First-principles data

At the DFT-r2SCAN level, HfMoP (30-31) (space group P-62m, #189) shows a surface energy of 2.55 J/m^2.